Within B3LYP-D4/C-PCM, the fifth transition state in the aqueous cleavage of the Si-N bond of Si(NH2)2F-N(SiH3)2 (a cluster model of silicon nitride) by water (helped by NH3) (3 further explicit waters, etchant at 1 mol/L, associative path; at this point: Si-O forms) is found to have a Si–N distance to the leaving group of 1.757 Å, an imaginary frequency magnitude of 128 cm-1, a bond-forming Si–O distance of 2.879 Å and an angle of the bond being formed to the leaving-group bond of 178 deg.
Within B3LYP-D4/C-PCM, TS3 for Si–N bond cleavage in Si(OH)3-N(CH3)SiH3 (SiCN cluster model) by aqueous OH⁻ (3 further explicit waters, etchant at 1 mol/L, associative path; at this point: Si-N breaks) is found to have a Si–N distance to the leaving group of 2.350 Å and an imaginary frequency magnitude of 155 cm-1.